Calculated properties

Calculations on Cu2TiS3 (space group P21/m) with r2SCAN+rVV10 yield an electron mass (along b) of 0.55 m_e, an electron mass (at 5° from c) of 1.6 m_e and an electron mass (at 5° from the normal to the bc plane) of 4.7 m_e.
With r2SCAN+rVV10, we obtain for CuNaCsAs (space group P2₁/m, no. 11) an electron mass (along b) of 0.12 m_e, an electron mass (at 16° from [101]) of 0.63 m_e and an electron mass (at 16° from [10−1]) of 0.86 m_e.
Calculations on Zr₂CoNaF₁₁ (space group C2/m, no. 12) with r2SCAN+U yield an electron mass (at 5° from a) of 13 m_e and an electron mass (along b) of 24 m_e.
With r2SCAN+U, we obtain for kröhnkite-type Na₂Mn(SO₄)₂·2H₂O an electron mass (at 3° from c) of 0.50 m_e, an electron mass (along b) of 0.54 m_e and an electron mass (at 3° from the normal to the bc plane) of 0.58 m_e.